HSE06 run on La₅OSi₃ [Fmmm], N substitutional on O, 1 of 4 replaced finished: ΔE_sub = 3.12 eV
HISS run on ordered Mg₀.₃₇₅Cd₀.₂₅Zn₀.₃₇₅O [Pm], neutral vacancy on the Mg sublattice (site 3 of 3), periodic cell with 32 atoms finished: calculated HOMO-LUMO gap = 1.547 eV, total spin magnetic moment of the cell = 2 μB, largest on-site spin moment = 0.632 μB
BLYP+U run on Cs4LiNi5S8 [Cm], far pair (remark: doubtful: the moment doesn't fit the electron count, so bands are partly filled on this k-mesh) finished: total spin magnetic moment of the cell = 0.724 μB, largest on-site spin moment = 0.055 μB
HSE06 run on CdHf₃Mg₂N₆ [P31m] finished: hole conductivity effective mass (directional harmonic mean) = 0.506 m_e, mixing enthalpy with respect to P3m1 MgHfN₂ and P3m1 CdHfN₂ = -1.685 meV per atom
r²SCAN run on C₂HfN₃Zr₄ [I4mm], Ta substitutional on Zr (site 3 of 4), 1 of 20 replaced finished: lattice parameter a = 3.259 Å, lattice constant c = 23.11 Å, ⟨d_NN⟩ (dopant site, 6-fold coordination) = 2.263 Å, change in average atomic volume = -0.711 %
CHGNet 0.3.0 (machine-learned potential) run on LuO₃V [Pnma] finished: average volume per atom = 11.2 Å³/atom
HSE06 run on Ba2SrLu2O5Te [I4/mmm] finished: calculated band gap = 3.25 eV
DD-RSH-CAM run on SiTe [Cmc2₁] finished: calculated maximum gap around the Fermi energy = 1.045 eV, calculated HOMO-LUMO gap = 1.045 eV [measured: SiTe (amorphous): optical gap = 1.24 eV (mobility edge to mobility edge transition, pump-probe reflectivity)]
HISS run on ordered Hf₁.₅Zr₀.₅CN [R3m] finished: calculated band gap = 0.00 eV
LDA run on F₃HgNa [R3c], (112̄0) face, d_slab = 11.7 Å finished: electron affinity = 5.51 eV
MACE-MPA-0 (machine-learned potential) run on WMo3N2 [P-4m2], neutral Mo vacancy (site 3 of 3), 24-atom cell, from the pure elements finished: defect formation energy = 1.24 eV
HSE06 run on Cs2NbClI5 [I4mm], neutral I vacancy (site 2 of 2), 36-atom cell, from the pure elements (remark: doubtful: it includes the strain energy of another functional's geometry) finished: defect formation energy = 1.43 eV
HSE06 run on CaPt₅Sb [P1̄], neutral vacancy on the Ca sublattice (18-fold site), 42-atom cell, chemical potentials of the pure elements (remark: doubtful: it includes the strain energy of another functional's geometry) finished: defect formation energy = 4.30 eV
PET-OMat-S (machine-learned potential) run on Nb5WC3 [P3m1], Cr substituting for W, 1 in 4 finished: ΔE_sub = 0.42 eV
r²SCAN run on Nb₁₅Rh [Pm3̄m], Zr substitutional on Nb (site 4 of 4), 1 of 30 replaced finished: lattice parameter a = 6.577 Å, ⟨d_NN⟩ (dopant site, 8-fold coordination) = 2.892 Å, change in average atomic volume = 0.746 %
r²SCAN+D3(BJ)-ATM run on Nb₂Ru₇Ta₂Ti₃ [Pm], neutral vacancy on the Ti sublattice (site 3 of 3), periodic cell with 28 atoms finished: DOS within ~0.4 eV of E_F = 0.612 states/eV per atom
r²SCAN+SOC run on Mo₃Ru [Pm3̄n], Cu substitutional on Ru, 1 of 8 replaced finished: ΔE_sub = 0.47 eV
HSE06 run on Mg2Zn5O7 [Imm2], Hg substituting for Zn (site 1 of 3), 1 in 10 finished: calculated maximum gap around the Fermi energy = 2.268 eV, calculated HOMO-LUMO gap = 2.268 eV
HSE06 run on Cd2HgZnS4 [P-4m2], N substituting for S (next to 2 Cd and 2 Hg), 1 in 16 (remark: doubtful: it includes the strain energy of another functional's geometry) finished: ΔE_sub = 4.42 eV
r²SCAN+rVV10 run on TeZr [P4/nmm], atomically thin sheet, 1-layer finished: E_f = -0.91 eV atom⁻¹
OFR2 run on Zr2Ge [P-62m] (remark: doubtful: it includes the strain energy of another functional's geometry) finished: E_f = -0.75 eV atom⁻¹
DD-PBE0 run on AgLaSeTe [P2₁/c], neutral Se antisite on the Te site, periodic cell with 32 atoms finished: calculated maximum gap around the Fermi energy = 1.185 eV, calculated HOMO-LUMO gap = 1.185 eV
rev-vdW-DF2 run on CuIrS₂ [R3̄m], (112̄0) face, d_slab = 14.3 Å finished: E_vac − E_VBM = 5.33 eV
B3LYP run on β-MgMoO₄ [C2/m], P substitutional on Mg (site 1 of 2), doped with 25% phosphorus (remark: doubtful: differences from other cells or methods may come from unequal k-meshes, smearings or other settings) finished: largest on-site spin moment = 0.451 μB